First-principles data

PBEsol + defect scattering theory run on cobalt disilicide (Fm-3m, No. 225), Sn on Si's site near Si on Co's site (remark: not checked against measurements) finished: dilute-limit defect resistivity per at.% = 7.97 μΩ cm per at.%
LAK + defect scattering theory run on Al6Re (Cmcm, No. 63), Cl substituting for Al in an off-center position, Al site, Wyckoff 8e (remark: not checked against measurements; only the initial slope, as a whole at.% may add far less) finished: direction-averaged residual resistivity per atomic percent in the dilute limit = 71.1 μΩ cm per at.%
r2SCAN + defect scattering theory run on pentatitanium trisilicide (P6_3/mcm, No. 193), V_Ti-C_i, Ti vacancy, Wyckoff position 6g (remark: not checked against measurements; only the initial slope, as a whole at.% may add far less; probably only metastable against splitting into two defects) finished: direction-averaged residual resistivity per atomic percent in the dilute limit = 101 μΩ cm per at.%, a-axis residual resistivity per atomic percent in the dilute limit = 128 μΩ cm per at.%, Δρ_0,c per at.% in the dilute limit = 47.1 μΩ cm per at.%
r2SCAN + defect scattering theory run on AlAu (P2_1/m, No. 11), V_Al-N_i, vacancy on the 2e Al site whose nearest neighbor is Au at 2.59 Å, in a hole beside the vacant site, cell with β = 92° (remark: not checked against measurements; only metastable, as the same atoms are lower as a pair) finished: direction-averaged residual resistivity per atomic percent in the dilute limit = 34.5 μΩ cm per at.%, a-axis residual resistivity per atomic percent in the dilute limit = 53.8 μΩ cm per at.%, b-axis residual resistivity per atomic percent in the dilute limit = 30.5 μΩ cm per at.%, Δρ_0,c per at.% in the dilute limit = 19.3 μΩ cm per at.%
r2SCAN + defect scattering theory run on Al3Pt2 (P-3m1, No. 164), N at a vacancy of Pt near Pt on Al's site, single substitution at one Al site, Wyckoff 2d (remark: not checked against measurements) finished: direction-averaged residual resistivity per atomic percent in the dilute limit = 54.0 μΩ cm per at.%, a-axis residual resistivity per atomic percent in the dilute limit = 38.6 μΩ cm per at.%, Δρ_0,c per at.% in the dilute limit = 84.7 μΩ cm per at.%
r2SCAN + defect scattering theory run on Al3V (I4/mmm), interstitial C next to a vacancy of Al, vacancy on the 2b Al site, D022 structure (remark: not checked against measurements; only the initial slope, as a whole at.% may add far less) finished: direction-averaged residual resistivity per atomic percent in the dilute limit = 91.7 μΩ cm per at.%, a-axis residual resistivity per atomic percent in the dilute limit = 98.6 μΩ cm per at.%, Δρ_0,c per at.% in the dilute limit = 78.0 μΩ cm per at.%
r2SCAN + defect scattering theory run on zirconium trialuminide (I4/mmm, No. 139), V_Zr-C_i, tetragonal D0₂₃ phase, Pearson symbol tI16 (remark: not checked against measurements; another form has nearly the same energy) finished: direction-averaged residual resistivity per atomic percent in the dilute limit = 39.2 μΩ cm per at.%, a-axis residual resistivity per atomic percent in the dilute limit = 30.3 μΩ cm per at.%, Δρ_0,c per at.% in the dilute limit = 57.2 μΩ cm per at.%
PBEsol + defect scattering theory run on PdAl (P213), O at a vacancy of Pd near Pd on Al's site (remark: not checked against measurements; another form has nearly the same energy) finished: dilute-limit defect resistivity per at.% = 72.9 μΩ cm per at.%
r2SCAN + defect scattering theory run on TiSi2 (Cmcm), added P atom, having taken the site of one Si, which it pushed off (remark: not checked against measurements; less reliable, as a host atom has left its site) finished: direction-averaged residual resistivity per atomic percent in the dilute limit = 54.3 μΩ cm per at.%, a-axis residual resistivity per atomic percent in the dilute limit = 29.2 μΩ cm per at.%, b-axis residual resistivity per atomic percent in the dilute limit = 103 μΩ cm per at.%, Δρ_0,c per at.% in the dilute limit = 30.6 μΩ cm per at.%
PBEsol + defect scattering theory run on nickel monosilicide (Pnma, No. 62), one extra P atom, on a Si site, having kicked out the Si atom (remark: not checked against measurements; less reliable, as a host atom has left its site; another form has nearly the same energy) finished: direction-averaged residual resistivity per atomic percent in the dilute limit = 31.8 μΩ cm per at.%
PBEsol + defect scattering theory run on AuAl2 (Fm-3m), interstitial O next to a vacancy of Al (remark: not checked against measurements; a host atom left its site as it relaxed; spin-orbit coupling would change it; only metastable, as the same atoms are lower as a pair) finished: dilute-limit defect resistivity per at.% = 17.4 μΩ cm per at.%
r2SCAN + defect scattering theory run on AlZr3 (Pm-3m, No. 221), V_Al-C_i (remark: not checked against measurements; probably only metastable against splitting into two defects) finished: dilute-limit defect resistivity per at.% = 21.5 μΩ cm per at.%
PBEsol + defect scattering theory run on Nb3Al (Pm-3n), rearranged defect that began as C on Nb's site (remark: not checked against measurements; the lattice has imaginary phonons in one or more functionals; may not be converged with the cell's size; a host atom left its site as it relaxed; may depend on the cell's size) finished: dilute-limit defect resistivity per at.% = 62.8 μΩ cm per at.%
r2SCAN + defect scattering theory run on Al3Ni2 (P-3m1, No. 164), V_Al-O_i, Al(2d) vacancy (remark: not checked against measurements; only metastable, as the same atoms are lower as a pair) finished: direction-averaged residual resistivity per atomic percent in the dilute limit = 31.0 μΩ cm per at.%, a-axis residual resistivity per atomic percent in the dilute limit = 23.9 μΩ cm per at.%, Δρ_0,c per at.% in the dilute limit = 45.1 μΩ cm per at.%
RPBE + defect scattering theory run on Al2Y (Fd-3m), interstitial N next to a vacancy of Al (remark: not checked against measurements) finished: dilute-limit defect resistivity per at.% = 54.9 μΩ cm per at.%
r2SCAN + defect scattering theory run on ditantalum silicide (I4/mcm, No. 140), V_Ta-N_i (remark: not checked against measurements; spin-orbit coupling would change it) finished: direction-averaged residual resistivity per atomic percent in the dilute limit = 69.9 μΩ cm per at.%, a-axis residual resistivity per atomic percent in the dilute limit = 78.9 μΩ cm per at.%, Δρ_0,c per at.% in the dilute limit = 51.9 μΩ cm per at.%
PBEsol + defect scattering theory run on Al3Hf (I4/mmm, No. 139), one extra Cl atom, on the Al sublattice, displacing the host Al, D0_22 type (remark: not checked against measurements; less reliable, as a host atom has left its site) finished: direction-averaged residual resistivity per atomic percent in the dilute limit = 31.4 μΩ cm per at.%
PBEsol + defect scattering theory run on nickel monoaluminide (Pm-3m, No. 221), O at a vacancy of Ni near Ni on Al's site (remark: not checked against measurements) finished: dilute-limit defect resistivity per at.% = 15.4 μΩ cm per at.%